1. amorphous In-Ga oxide (In:Ga = 1:2), O atom (bonded to 3 Ga at 1.83 to 1.95 Å), defect-free, quenched sample 1: LAK on r²SCAN geometries (remark: such values missed their lab check; a learned potential made the glass) quadrupole coupling C_Q of ¹⁷O 4.07 MHz
2. gaseous PMe2(NEt2), name: (diethylamino)dimethylphosphine: r²SCAN-D4//ωB97X-D3(BJ) (remark: not checked against measurements) vertical ionization energy 7.64 eV, adiabatic ionization energy 6.72 eV